First-principles data

vdW-DF3-opt2 predicts that Ti2TaMoGeSi (Pm) (2 + 2 superlattice) has an electronic density of states near the Fermi level (within about 0.4 eV) of 0.708 states/eV per atom.
LDA predicts that TaAu3Zn2 (P4/mmm) has an electronic density of states near the Fermi level (within about 0.4 eV) of 0.388 states/eV per atom.
PBEsol gives BaSrAg₄Pd₂ (C2/m, no. 12) (2:2 superlattice) (remark: doubtful: differences from other cells or methods may come from unequal k-meshes, smearings or other settings) an electronic density of states near the Fermi level (within about 0.4 eV) of 0.365 states/eV per atom.
MVS gives CaLaTeSe (P4/mmm, no. 123) (1:1 superlattice) an electronic density of states near the Fermi level (within about 0.4 eV) of 0.377 states/eV per atom.
PBEsol predicts that PuGa₂ (P6/mmm, no. 191) has an electronic density of states near the Fermi level (within about 0.4 eV) of 1.954 states/eV per atom, a spin polarisation near the Fermi level of 69.91 % and a highest spin moment of any atom of 5.218 Bohr magnetons.
PBEsol gives zeta-Ta₄C₃ an electronic density of states near the Fermi level (within about 0.4 eV) of 0.255 states/eV per atom.
r2SCAN gives CoRuNiAl (P4/nmm, no. 129) (1:1 superlattice) an electronic density of states near the Fermi level (within about 0.4 eV) of 0.855 states/eV per atom, a spin polarisation near the Fermi level of -15.76 % and a highest spin moment of any atom of 1.430 Bohr magnetons.
TASK gives Ir₃PtCoNi (Pm, no. 6) (1:1 superlattice) an electronic density of states near the Fermi level (within about 0.4 eV) of 1.052 states/eV per atom, a spin polarisation near the Fermi level of -23.62 % and a highest spin moment of any atom of 2.196 Bohr magnetons.
LDA gives AgAu (Pmma, no. 51) (1:1 superlattice) an electronic density of states near the Fermi level (within about 0.4 eV) of 0.291 states/eV per atom, a VRH shear modulus G of 37.98 GPa, an aggregate Young's modulus Y (VRH) of 105.3 GPa, a Poisson's ratio (Hill) of 0.386, a longitudinal wave speed cL in a polycrystal of 3.652 km/s and a transverse acoustic velocity vT in polycrystalline form of 1.574 km/s.
MVS predicts that SrNiCu₂ (R3m, no. 160) has an electronic density of states near the Fermi level (within about 0.4 eV) of 0.513 states/eV per atom.
AM05 gives Sc₃Ru₂Fe (P4/mmm, no. 123) an electronic density of states near the Fermi level (within about 0.4 eV) of 1.005 states/eV per atom, a spin polarisation near the Fermi level of -42.67 % and a highest spin moment of any atom of 1.751 Bohr magnetons.
HSE06 gives PtSiGe (P4/nmm) (1 + 1 superlattice) an electronic density of states near the Fermi level (within about 0.4 eV) of 0.274 states/eV per atom.